Computed values

SiO2 (amorphous, dried, strained and exposed Si, free OH: 1.4/nm²), reacted XeF2 (split into FXe (on O) and F (on Si)), surface coverage 0.69 nm⁻²
functional: r2SCAN on r2SCAN+rVV10 geometries
remark: one small patch, and a learned potential made the glass; the surface is metastable, as it has a lower form; other products may be lower
vacuum-level shift upon adsorption (vs. the adsorbate-free surface): -0.02 eV